We ran HISS on PtCu3Al (space group #44) and found that its volume is 13.0 Å³/atom.
We ran HSE on Ta5Re3 (space group #123) and found that its volume is 16.6 Å³/atom.
When Pb2Hf2ZrO8 (space group #12) (at 10 GPa) is calculated with r²SCAN, the onset of strong absorption (10 per μm) is 4.231 eV, the reflectance at 589 nm is 14.97 %, the refractive index at 589 nm is 2.262, the extinction coefficient at 589 nm is 0.000, the refractive index at 193 nm is 2.646 and the extinction coefficient at 193 nm is 1.267.
When Rb2Ag2ZrSe4 (space group C222) (at 4 GPa) is calculated with GGA-PBEsol, the onset of strong absorption (10 per μm) is 2.460 eV, the reflectance at 589 nm is 27.59 %, the refractive index at 589 nm is 3.206, the extinction coefficient at 589 nm is 0.138, the refractive index at 193 nm is 2.129 and the extinction coefficient at 193 nm is 1.297.
When anatase TiO2 (+0.75% shear strain between [001] and [110]) is calculated with GGA-PBEsol, the mean electron effective mass is 0.56 m_e. Experiment gives unstrained TiO2 (anatase, I41/amd) an electron mass of 1 m_e (approximate).
We ran GGA-PBEsol on BaSrZn4O6 (space group #12) and found that its density is 5.756 g/cm³, its mean distance to the nearest neighbour is 2.131 Å, its lattice constant a is 16.13 Å, its lattice constant b is 3.090 Å, its lattice constant c is 6.915 Å and its β of the conventional cell is 102.8 °.
When TaSiCSn (space group #25) (on the lattice of PbSiCSn) is calculated with r²SCAN, the mean distance to the nearest neighbour is 2.380 Å and the mean distance from the Ta site to its 8 nearest neighbours is 3.171 Å.
When PdO2F2 (space group P-1) is calculated with PBEsol+DMFT, the largest lasting moment of a d shell in the paramagnet is 0.034 μB and the largest instantaneous moment of a d shell is 1.145 μB.